Task: estimate the optB88-vdW//rev-vdW-DF2 result for the reaction CCHO* + O* → CCO* + OH* on Mo(111) (remark: the same calculation in rev-vdW-DF2 missed its lab check).
Answer: activation barrier with respect to the separately adsorbed reactants 1.40 eV

Q: What does RPBE//rev-vdW-DF2 give for the elementary step CCHCHCHO* + O* → CCHCHCO* + OH* on Ru(10-11)?
A: The activation barrier with respect to the separately adsorbed reactants is 1.55 eV.